Computed values

pristine molybdenum (110) substrate, surface Mo atom (bonded to 10 Mo, and to Ti and Cl of the adsorbate; level with the adsorbate-free surface's top heavy atom; one of 3 alike) beside the adsorbed product of the step TiCl4 → TiCl3* + Cl*, θ = 0.89 nm⁻²
functional: r2SCAN ΔSCF on r2SCAN+rVV10 geometries
remark: its lab check passed, but had no case like this; the product may have lower forms
Mo 3d5/2 core-level binding energy (CLBE, Fermi-level reference, aligned to one measured peak): 227.66 eV
Mo 3d5/2 core-level shift with respect to the substrate line: -0.24 eV
Mo 3d5/2 CLS in the initial-state approximation, relative to the substrate peak: -0.18 eV
relaxation contribution to the Mo 3d5/2 chemical shift with respect to the substrate peak: -0.06 eV